Within ωB97M-V without VV10//ωB97X-D3(BJ), gaseous AsS2 (name: arsenic disulfide) is found to have a μ of 0.88 D. Within ωB97M-V without VV10//ωB97X-D3(BJ), gaseous AlMe2(PH3) (name: dimethyl(phosphine)aluminium) is found to have a μ of 2.95 D. gaseous MgMeCl was studied in PBE0-D3(BJ), where its electric dipole moment equals 2.19 D, its HOMO energy level equals -7.60 eV, its calculated HOMO-LUMO energy gap equals 6.44 eV, its zero-point vibrational energy (ZPVE) equals 93.9 kJ mol⁻¹, its S°_298 equals 288 J/(mol K) and its harmonic ν̃ of the most intense IR band equals 582 cm^-1. Within PBE0-D3(BJ), gaseous MoOI4 is found to have a dipole moment μ of 1.36 D, a HOMO energy level of -7.08 eV, a calculated HOMO–LUMO energy gap of 1.82 eV, a zero-point vibrational energy (ZPVE) of 15.4 kJ mol⁻¹ and an absolute entropy at 298 K and standard pressure of 465 J/(mol K). gaseous ReO(OMe) (name: methoxooxorhenium) was studied in ωB97M-V without VV10//ωB97X-D3(BJ), where its μ equals 3.89 D. Within scalar-relativistic r2SCAN, an isolated pair of neutral C and Zr atoms (lowest electronic state found, positive if the Zr end is positive) is found to have a μ(R = 0.125 Å) of 0.89 D, a μ(R = 0.15 Å) of 0.76 D, a μ(R = 0.2 Å) of 0.71 D, a μ(R = 0.25 Å) of 0.60 D, a μ(R = 0.3 Å) of 0.31 D and a μ(R = 0.35 Å) of 0.30 D. Within ωB97M-V without VV10//ωB97X-D3(BJ), gaseous Si(SiCl3) (name: (trichlorosilyl)silicon) is found to have a μ of 1.03 D. gaseous Si3Cl8 (name: octachlorotrisilane) was studied in ωB97M-V without VV10//ωB97X-D3(BJ), where its μ equals 0.07 D and its orientationally averaged static electronic polarizability equals 27.2 Å^3. Within ωB97X-D3(BJ), gaseous MoO(N(CH3)2)Cl2 is found to have a dipole moment μ of 5.74 D. Within rev-vdW-DF2, gaseous Hf(C16H20)(BH4)2 (C16H20 has SMILES CC(C)(c1ccc[cH-]1)C(C)(C)c1ccc[cH-]1) (from the crystal with space group P-1, 2 formula units per primitive cell, hypothetical packing copied from the Zr analogue) is found to have a dipole moment μ of 6.56 D, a mean Hf-C bond length of 2.496 Å and a mean Hf-B bond length of 2.535 Å. Within ωB97M-V without VV10//ωB97X-D3(BJ), gaseous Fe(CO)3 (name: tricarbonyliron) is found to have a μ of 1.19 D. the Sc + Y system (two neutral atoms in free space) (lowest electronic state found, positive when Y carries the partial positive charge) was studied in scalar-relativistic r2SCAN, where its μ(R = 0.6 Å) equals 1.99 D, its μ(R = 0.7 Å) equals 2.37 D, its μ(R = 0.8 Å) equals 1.74 D, its μ(R = 0.9 Å) equals 0.92 D, its μ(R = 1 Å) equals 0.21 D and its μ(R = 1.1 Å) equals 0.11 D. Within ωB97X-D3(BJ), gaseous Mo(SiH2Cl)CpCl(CO)(NO) is found to have a dipole moment μ of 5.78 D. gaseous CuH(acac) (acac: acetylacetonate) was studied in ωB97X-D3(BJ), where its dipole moment μ equals 3.43 D. Within PBE0-D3(BJ), gaseous AlMe3(C2H4) is found to have an electric dipole moment of 2.22 D, a HOMO energy level of -7.18 eV, a calculated HOMO-LUMO energy gap of 6.14 eV, a zero-point vibrational energy (ZPVE) of 419.4 kJ mol⁻¹, a S°_298 of 434 J/(mol K) and a harmonic ν̃ of the most intense IR band of 743 cm^-1. Within ωB97M-V without VV10//ωB97X-D3(BJ), gaseous Mo(acac)2 (name: bis(acetylacetonato)molybdenum) is found to have a μ of 0.00 D. gaseous Mo(EtCp)(CO)(NO) (name: carbonyl(ethylcyclopentadienyl)(nitrosyl)molybdenum) was studied in ωB97M-V without VV10//ωB97X-D3(BJ), where its μ equals 3.94 D. Within ωB97M-V without VV10//ωB97X-D3(BJ), gaseous NiCl(OH) (name: chloro(hydroxo)nickel) is found to have a μ of 1.94 D. gaseous ReO3Me (name: methyltrioxorhenium) was studied in ωB97M-V without VV10//ωB97X-D3(BJ), where its μ equals 3.07 D. Within scalar-relativistic r2SCAN, the N + Mo system (two neutral atoms in free space) (lowest electronic state found, positive when Mo carries the partial positive charge) is found to have a μ(R = 0.15 Å) of -1.09 D, a μ(R = 0.2 Å) of 0.07 D, a μ(R = 0.25 Å) of 0.53 D, a μ(R = 0.3 Å) of 0.81 D, a μ(R = 0.35 Å) of 1.02 D and a μ(R = 0.4 Å) of 0.86 D. Within scalar-relativistic r2SCAN, the He + La system (two neutral atoms in free space) (lowest electronic state found, positive when La carries the partial positive charge) is found to have a μ(R = 2.4 Å) of -0.73 D, a μ(R = 2.6 Å) of -0.80 D, a μ(R = 2.8 Å) of -0.78 D, a μ(R = 3 Å) of -0.71 D and a μ(R = 3.25 Å) of -0.59 D. gaseous Sc(OSiMe3)3 was studied in PBE0-D3(BJ), where its electric dipole moment equals 0.21 D, its HOMO energy level equals -7.65 eV, its calculated HOMO-LUMO energy gap equals 5.98 eV, its zero-point vibrational energy (ZPVE) equals 905.1 kJ mol⁻¹, its S°_298 equals 808 J/(mol K) and its harmonic ν̃ of the most intense IR band equals 969 cm^-1. gaseous In2(C5H9O2)2(Et)4 (C5H9O2 has SMILES [O-]CC1CCCO1) (from the crystal with space group P21/c, 4 formula units per primitive cell, hypothetical packing copied from the Al analogue) was studied in rev-vdW-DF2, where its dipole moment μ equals 0.65 D, its mean In-O bond length equals 2.357 Å and its mean In-C bond length equals 2.184 Å. Within ωB97X-D3(BJ), gaseous Si(OH)(OSiH3)2(N(CH3)2) is found to have a dipole moment μ of 1.75 D.